1. MoSi₆W₂ (C222), (001) face, film thickness 19.8 Å: GGA-PBE workfunction 4.27 eV
2. HfTiN2 (P4/nmm), (100) surface, 6.3 Å film: GGA-PBE workfunction 3.44 eV
3. Ni2Au3Al3 (P4mm), (110) surface, 6.9 Å film: GGA-PBEsol workfunction 4.75 eV
4. CaGe, (001) film, about 8 Å thick, with Gd for the outermost Ca: r²SCAN workfunction 3.18 eV
5. MoNb (Cmmm), (100) face, film thickness 12.9 Å: DFT-LDA workfunction 4.11 eV
6. corundum-type O₃Ti₂ (R-3c), (0001) face, film thickness 4.7 Å: GGA-PBE workfunction 3.31 eV [expt.: O3Ti2 (R-3c): work function = 3.9 eV (single crystal, (10-12) face, UHV cleaved)]
7. BaO₂Zr (R3m), (11-20) face, film thickness 3.7 Å: RPBE workfunction 2.05 eV
8. AuInSn (I4mm), (110) face, film thickness 11.6 Å: GGA-PBE workfunction 4.22 eV
9. CeCo2Si2 (I4/mmm), (100) surface, 5.8 Å film: GGA-PBE workfunction 3.94 eV
10. RbMoRuAs2 (I-4m2), (100) surface, 5.8 Å film: GGA-PBEsol workfunction 3.70 eV
11. FeMnP₂ (Pmn2₁), (010) face, film thickness 15.5 Å: GGA-PBE workfunction 4.67 eV
12. C49 HfSi₂ (Cmcm), (001) face, film thickness 3.6 Å: GGA-PBEsol workfunction 4.30 eV [expt.: HfSi2 (Cmcm): work function = 4.51 eV (298 K)]
13. B1 PbS, (110) face, film thickness 6.4 Å: PW91 workfunction 4.33 eV [expt.: PbS (Fm-3m): work function = 4.8 eV]
14. Bi₂SSb₂SeTe₄, neutral Te monovacancy (site 2 of 4) in a sheet, simulation box of 20 atoms: RPBE+D3 (remark: doubtful) workfunction 4.85 eV
15. B₂FeNi, (010) slab, roughly 7 angstroms thick, using the ordered phase's crystallographic axes, outermost iron atoms replaced by manganese: GGA-PBE workfunction 4.34 eV
16. AuLiSn, (10-10) slab, around 8 angstroms thick, outermost tin swapped out for zinc: GGA-PBE workfunction 4.42 eV